DFT (PBEsol) run on Ti2Pd2Sn in R-3m, (0001) surface, 9.5 Å film finished: surface energy = 1.8 J m-2
DFT (r2SCAN) run on KCrO2 in P63/mmc, (11-20) surface, 7.6 Å film (remark: not the ground state) finished: surface energy = 1.2 J m-2
DFT (PBEsol) run on Zr₂PtSi₂ (zirconium platinum silicide) in P4/mbm, No. 127, (100) surface, 9.5 Å film finished: surface energy = 2.2 J m-2
PET-OMAD-S (machine-learned potential) run on ZnO (zinc oxide) in Pnma, No. 62, (001) surface, 10.4 Å film finished: surface energy = 0.6 J m-2
hybrid DFT (HSE06) run on TiV₂C₂ (titanium vanadium carbide) in Immm, No. 71, (010) surface, 8.0 Å film (remark: doubtful: it includes the strain energy of another functional's geometry) finished: surface energy = 2.4 J m-2
PET-OMat-S (machine-learned potential) run on Hf-Mn-Fe compound Hf₄MnFe₃ in P4/mmm, No. 123, (110) surface, 6.6 Å film finished: surface energy = 2.1 J m-2
PET-OMat-S (machine-learned potential) run on WMo₂Ge₆ (tungsten molybdenum germanide) in Immm, No. 71, (010) surface, 4.1 Å film finished: surface energy = 1.3 J m-2
PET-OMAD-S (machine-learned potential) run on Ti-Nb-Mo-Ru compound TiNbMo₄Ru₂ in R-3m, No. 166, (10-10) surface, 6.4 Å film finished: surface energy = 2.8 J m-2